When rhombohedral ordered MgS0.5Se0.5 (R3m) is calculated with PBE+D3(BJ) (remark: doubtful: it includes the strain energy of another functional's geometry), the energy of formation is -1.36 eV/atom.
We ran AM05 on PdPtAu2 (P-6m2) (3 + 3 superlattice) (remark: doubtful: it includes the strain energy of another functional's geometry) and found that its energy of formation is 0.04 eV/atom.
When a 2D sheet of CoCl2 is calculated with rev-vdW-DF2, the energy of formation is -0.63 eV/atom.
In the lab, PdSi (Pnma) shows a formation enthalpy of -57.8 kJ/mol. We ran PBE on MnP-type PdSi (Pnma) (remark: doubtful: it includes the strain energy of another functional's geometry) and found that its energy of formation is -0.53 eV/atom.
When tetragonal Hf4CN (I-4m2) is calculated with PBEsol, the energy of formation is -1.00 eV/atom.
When Zn2C2Co3Ni3 (R-3m) (1 + 1 superlattice) is calculated with PBEsol, the energy of formation is -0.07 eV/atom.
When hexagonal WMoCo3Ni3 (P-6m2) ((1,1) superlattice) is calculated with revPBE (remark: doubtful: it includes the strain energy of another functional's geometry), the energy of formation is -0.04 eV/atom.
When rhombohedral ScIn2GaN4 (R-3m) is calculated with SevenNet-l3i5 (machine-learned potential), the energy of formation is -0.30 eV/atom.
We ran PBEsol on trigonal ordered LaBr1.5Cl1.5 (P-3) ((2,2) superlattice) and found that its energy of formation is -2.35 eV/atom.
When monoclinic HfZrS2TeSe (Pm) ((2,2) superlattice) is calculated with LDA (remark: doubtful: it includes the strain energy of another functional's geometry), the energy of formation is -1.38 eV/atom.
When MnCoPt3Ni3 (Pmmm) (2 + 2 superlattice) is calculated with revPBE (remark: doubtful: it includes the strain energy of another functional's geometry), the energy of formation is -0.16 eV/atom.
When K2ClI (C2/m) is calculated with PET-OMAD-S+D3(BJ) (machine-learned potential), the energy of formation is -1.92 eV/atom.
When Cd2ZnHgSe2Te2 (Pm) (1 + 1 superlattice) is calculated with PET-MAD-S 1.6 (machine-learned potential), the energy of formation is -0.57 eV/atom.
When NaAgCl2 (P4/nmm) (2 + 2 superlattice) is calculated with PET-MAD-S 1.6+D3(BJ) (machine-learned potential), the energy of formation is -1.42 eV/atom.
When trigonal Sn2Ge2S3Se4Te (P3m1) ((2,2) superlattice) is calculated with rev-vdW-DF2, the energy of formation is -0.22 eV/atom.
When a 2D sheet of In2GaSe4 is calculated with LDA (remark: doubtful: it includes the strain energy of another functional's geometry), the energy of formation is -0.39 eV/atom.
When Ag2GaAlSe4 (I-4) is calculated with PBE+D3(BJ) (remark: doubtful: it includes the strain energy of another functional's geometry), the energy of formation is -0.47 eV/atom.
When tetragonal SnPbGeSi (P-4m2) ((4,4) superlattice) is calculated with PBE (remark: doubtful: it includes the strain energy of another functional's geometry), the energy of formation is 0.24 eV/atom.
We ran MACE-MPA-0 (machine-learned potential) on hexagonal Fe4Sb2TeSe (P-6m2) ((2,2) superlattice) and found that its energy of formation is 0.03 eV/atom.
We ran PBE on 2H-AuAlO2 (P63/mmc) and found that its energy of formation is -1.85 eV/atom.
When cubic Ta3Sb (Pm-3n) is calculated with PET-OMat-S (machine-learned potential), the energy of formation is -0.09 eV/atom.
We ran PBE+D3(BJ) on hexagonal ordered W0.5Mo0.5S2 (P-6m2) and found that its energy of formation is -0.99 eV/atom.
We ran PBEsol on tetragonal Ru4Zn2SnGe (P4/mmm) ((2,2) superlattice) and found that its energy of formation is -0.05 eV/atom.
We ran LDA on monoclinic TaNbW2Ge2Si6 (Pm) ((1,1) superlattice) (remark: doubtful: it includes the strain energy of another functional's geometry) and found that its energy of formation is -0.39 eV/atom.